## Zn5Ni8Hf3(111) [No. 221], non-spin-polarized
PBEsol results
surface formation energy: 2.14 J m-2

## LiK3Ge4(101) [No. 62]
r2SCAN results
surface formation energy: 0.32 J m-2

## Sr3Ca5Mn8O24 [Pm], (111) surface
r2SCAN results
surface formation energy: 1.37 J m-2

## Nb2V5CrBeB4 [P4/mcc], (100) surface, no spin
r2SCAN results
surface formation energy: 3.50 J m-2

## V2Cu5LiO8(110) [No. 111]
r2SCAN+U+rVV10 results
surface formation energy: 0.81 J m-2

## monoclinic V2MnO6(201)
r2SCAN+U results
surface formation energy: 0.65 J m-2

## orthorhombic CoTe2(101)
r2SCAN+D4 results
surface formation energy: 0.54 J m-2

## Pd4IrOsMn4(115) [No. 38]
r2SCAN results
surface formation energy: 1.78 J m-2

## NiMn3Sc2(21-31) [No. 166]
r2SCAN results
surface formation energy: 1.74 J m-2

## ZrNb3Fe8 [I-42d], (211) surface
r2SCAN results
surface formation energy: 2.65 J m-2

## MnCdGeO4(201) [No. 62]
r2SCAN+U+rVV10 results
surface formation energy: 1.15 J m-2

## CdAg2SiSeS3(001) [No. 8]
r2SCAN results
remark: may be polar
surface formation energy: 0.96 J m-2

## NbNiGe [Pnma], (210) surface, no spin
r2SCAN results
surface formation energy: 1.97 J m-2

## V8CuO20(001) [No. 10]
r2SCAN results
surface formation energy: 0.21 J m-2

## SrO2(101) [No. 71]
r2SCAN results
remark: perhaps lowered by a distortion
surface formation energy: 0.48 J m-2

## InZr3F13 [P-3m1], (20-21) surface
r2SCAN+rVV10 results
surface formation energy: 0.39 J m-2

## Pd8Pb [I4/mmm], (211) surface
r2SCAN results
surface formation energy: 1.50 J m-2

## Sn2Ru2Fe2NbZr(100) [No. 115]
r2SCAN+rVV10 results
surface formation energy: 2.05 J m-2

## Ti2SiC [P63/mmc], (10-12) surface
r2SCAN results
surface formation energy: 2.41 J m-2

## LaNdCo3 [Cmc21], (010) surface
r2SCAN results
surface formation energy: 0.64 J m-2

## PdS2O7(221) [No. 118]
r2SCAN+rVV10 results
surface formation energy: 0.39 J m-2

## AlCuMn2(110) [No. 225]
r2SCAN results
surface formation energy: 1.62 J m-2

## K8Pb2O9(101) [No. 1]
r2SCAN results
remark: may be polar
surface formation energy: 0.43 J m-2

## Fe7Ge(321) [No. 229]
r2SCAN+rVV10 results
surface formation energy: 2.70 J m-2